DFT results

dissociation of adsorbed CH<sub>2</sub>NCH into adsorbed CH<sub>2</sub> and HCN on the Al-terminated Ni<sub>2</sub>Al<sub>3</sub>(10-11) surface / r2SCAN+rVV10//rev-vdW-DF2 (remark: the same calculation in rev-vdW-DF2 missed its lab check) / energy barrier for the surface reaction from the adsorbed initial state: 0.99 eV